Calculated properties

At the r2SCAN+U level, CsTlPuO$_4$ [Imma] shows a closest Pu–O contact distance of 1.87 angstrom, a closest Tl–O contact distance of 2.78 angstrom and a closest Cs–O contact distance of 2.91 angstrom.